[r2SCAN+rVV10] Cr2OSI2 (#25): volume = 23 Å³ per atom
[optB88-vdW] ZrHfO4 (P-4m2), +2% biaxial strain in the (001) plane: energy relative to the unstrained cell = 15.43 meV/atom, mean in-plane stress, positive in tension = 10.80 GPa